Calculated properties

According to DFT-r2SCAN, Re8RuOs [Amm2] has a shear modulus of elasticity of 198 GPa and a modulus of elasticity in tension of 509 GPa. At the r²SCAN+rVV10 level, monoclinic ordered Ge₀.₅Si₀.₅As [Cm, no. 8] shows a shear modulus of elasticity of 24 GPa and a modulus of elasticity in tension of 57 GPa. At the r²SCAN+rVV10 level, monoclinic ordered Mg₀.₅Cd₀.₅P₂ [Pc, no. 7] shows a shear modulus of elasticity of 26 GPa and a modulus of elasticity in tension of 69 GPa. At the DFT-r2SCAN level, tetragonal hafnium zirconium cobalt antimonide (HfZrCo₂Sb₂) [P4̄m2, no. 115] shows a shear modulus of elasticity of 89 GPa and a modulus of elasticity in tension of 222 GPa. At the DFT-r2SCAN level, tetragonal Cu₂SCl [I4̄2d, no. 122] shows a shear modulus of elasticity of 10 GPa and a modulus of elasticity in tension of 29 GPa. According to DFT-r2SCAN, cubic YHfPd₆ intermetallic [Fm3̄m, no. 225] has a shear modulus of elasticity of 79 GPa and a modulus of elasticity in tension of 206 GPa. According to DFT-r2SCAN, monoclinic La₄LuBiV₆O₂₄ [C2, no. 5] has a shear modulus of elasticity of 48 GPa and a modulus of elasticity in tension of 128 GPa. At the r²SCAN+rVV10 level, trigonal GeSbTe [P3̄m1, no. 164] shows a shear modulus of elasticity of 16 GPa and a modulus of elasticity in tension of 39 GPa. According to DFT-r2SCAN, tetragonal titanium(II) sulfide [I4₁md, no. 109] has a shear modulus of elasticity of 109 GPa and a modulus of elasticity in tension of 264 GPa. At the DFT-r2SCAN level, orthorhombic HfBi intermetallic [Pnma, no. 62] shows a shear modulus of elasticity of 33 GPa and a modulus of elasticity in tension of 86 GPa. At the r²SCAN+rVV10 level, rhombohedral thorium hafnium selenide (ThHf₈Se₁₈) [R3̄m, no. 166] shows a shear modulus of elasticity of 22 GPa and a modulus of elasticity in tension of 55 GPa. At the r²SCAN+rVV10 level, trigonal Ge₂Te₃ [P3̄1m, no. 162] shows a shear modulus of elasticity of 13 GPa and a modulus of elasticity in tension of 35 GPa. According to DFT-r2SCAN, hexagonal Sc₃N₂Se [P6₃/mmc, no. 194] has a shear modulus of elasticity of 115 GPa and a modulus of elasticity in tension of 277 GPa. At the DFT-r2SCAN level, orthorhombic Zn₂AsI [Pna2₁, no. 33] shows a shear modulus of elasticity of 18 GPa and a modulus of elasticity in tension of 47 GPa. At the r²SCAN+rVV10 level, cubic magnesium tin sulfide (MgSn₂S₄) [Fd3̄m, no. 227] shows a shear modulus of elasticity of 8 GPa and a modulus of elasticity in tension of 23 GPa. At the r²SCAN+rVV10 level, MgSn4Te5 [C2/m] shows a shear modulus of elasticity of 28 GPa and a modulus of elasticity in tension of 69 GPa. According to DFT-r2SCAN, CuAu-type In₀.₅Ga₀.₅P has a shear modulus of elasticity of 43 GPa and a modulus of elasticity in tension of 110 GPa. At the DFT-r2SCAN level, LiMgCoNiGe2 [Pmm2] shows a shear modulus of elasticity of 33 GPa and a modulus of elasticity in tension of 85 GPa. At the DFT-r2SCAN level, LaCu2Be2C [I4/mmm] shows a shear modulus of elasticity of 41 GPa and a modulus of elasticity in tension of 108 GPa. At the r²SCAN+U level, Cu3V2O8 [P21/c] shows a shear modulus of elasticity of 46 GPa and a modulus of elasticity in tension of 117 GPa. According to DFT-r2SCAN, triclinic RbK₃Hg₄Sb₄Te₁₀Se₂ [P1, no. 1] has a shear modulus of elasticity of 8 GPa and a modulus of elasticity in tension of 20 GPa. According to DFT-r2SCAN, cubic vanadium oxide (V₃O₄) [I4̄3m, no. 217] has a shear modulus of elasticity of 71 GPa and a modulus of elasticity in tension of 178 GPa. According to r²SCAN+rVV10, cubic bismuth cobalt telluride (BiCoTe) [P2₁3, no. 198] has a shear modulus of elasticity of 68 GPa and a modulus of elasticity in tension of 165 GPa. At the r²SCAN+U level, orthorhombic magnesium vanadium oxide (Mg₂VO₃) [Immm, no. 71] shows a shear modulus of elasticity of 126 GPa and a modulus of elasticity in tension of 305 GPa.